DFT results

BAlP2 (#160) | HSE06@PBE | calculated band-gap energy: 1.18 eV
ordered Ta0.5Nb0.5N (#25) | r²SCAN | calculated band-gap energy: 0.00 eV
MoNiAl2 (#225) | GGA-PBEsol | calculated band-gap energy: 0.00 eV
NaNbO2 (#194) | PBE0@PBE | calculated band-gap energy: 2.89 eV